Calculations on La,Al-codoped polar orthorhombic (Pca2_1) Hf0.5Zr0.5O2 with La on 6.25% and Al on 6.25% of the cation sites and compensating vacancies on 3.12% of the O sites (zero stress, single Hf14Zr14La2Al2O62 SQS, lowest-energy unconstrained switching path found, 32 f.u. reversed) with HSE06 on r²SCAN+rVV10 geometries (remark: not checked against measurements; the polar phase is strongly distorted; the path passes a structure below both polar states) yield an energy barrier for polarization reversal of 7.2 meV per formula unit.

With r²SCAN+rVV10, we obtain for the polar Pca2₁ phase of ZrO2 with 12.5 cat.% Cr and compensating vacancies on 3.12% of O sites (zero stress, single Zr28Cr4O62 SQS, homogeneous polarization switching via the tetragonal phase) (remark: not checked against measurements; the tetragonal structure is distorted) an energy barrier for polarization reversal of 82.0 meV per formula unit, an E_reversed − E_initial (dopants fixed in place) of 38.2 meV per formula unit and a switched charge density along c divided by two (P_s) of 38.3 μC cm⁻².